Simulation summary

Within r2SCAN, a Ga atom (neighbours O at 1.86, 1.86 and 1.87 Å; H at 1.54 Å; nearest metal Zn at 2.85 Å; 1.54 Å from the defect) at an O vacancy holding one H (charge -1; as H on metal; the missing O was bonded to 2 Ga and 1 Zn; nearest metals Ga at 1.6 Å, Zn at 1.7 Å, Ga at 2.1 Å, Ga at 3.1 Å and Zn at 3.5 Å) in melt-quenched amorphous InGaZnO4 (quench rate 3 K/ps) (remark: not checked against measurements; a learned potential made the glass; it may ionize in a larger cell; metals trap two of the electrons, and in HSE06 such forms are almost never as stable as charge +1; without the cell's charged background, about 0.2 eV higher per unit of positive charge; with the core hole its sign may differ) is found to have a ΔEB(Ga 1s, initial state) with respect to the pristine-film Ga average of -0.06 eV and an initial-state gallium 1s core-electron binding energy minus that of the same atom without the defect of -0.22 eV.